Calculated properties

* rhombohedral YSc₄CuS₈ (R3m, No. 160), Va_Sc⁰ (4-fold site), 28-atom cell, μ_i = μ_i(pure element): r2SCAN+D3(BJ)-ATM formation energy E_f 7.8 eV
* Hf5CdSi4 (P1), close pair: HISS (remark: doubtful: it includes the strain energy of another functional's geometry) pairwise interaction energy ΔE_int (positive = repulsive) 1.477 eV
* tetragonal VPd₇ (I4/mmm, No. 139), (100) surface plane, thickness t = 5.8 Å: PBEsol magnetic moment 0.1 μ_B/atom
* orthorhombic YPt₅Pd₂ (Pbam, No. 55), Zn_Pd, 1 of 8 replaced: r2SCAN DOS near E_F (about ±0.4 eV) 0.860 states/eV per atom
* tetragonal FeRhAl₂ (P4/mmm, No. 123), (110) surface plane, thickness t = 4.1 Å: PBEsol WF 4.6 eV
* hexagonal NiCu (P6₃/mmc, No. 194), (10-10) surface plane, thickness t = 8.6 Å: LDA WF 5.3 eV
* AuGa5Te8 (C2), Sb substituting for Te (site 2 of 4), 1 in 16: N12 calculated occupied-unoccupied gap 0.000 eV
* monoclinic Ti₄Mo₂Si₅ (C2/c, No. 15), As_Si (next to 4 Mo, 2 Si and 4 Ti), 1 of 20 replaced: PET-OMAD-S (machine-learned potential) substitution energy 0.6 eV